Calculated properties

- Q³ α-cristobalite SiO$_2$(101) surface (4.9 SiOH nm⁻²), band of the O-H stretch of weakly hydrogen-bonded OH bonded to Si (the higher in wavenumber of 2 such; one mode per cell) at the reacting site before the step O-HfBr3* + NH3 → O-HfBr2(NH2)* + HBr (earlier: HfBr4 binds at O-H and loses Br as HBr), A$_{cell}$ = 1.6 nm²: HSE06-D3(BJ) (remark: such values missed their lab check in r2SCAN+rVV10) harmonic wavenumber 3861 cm-1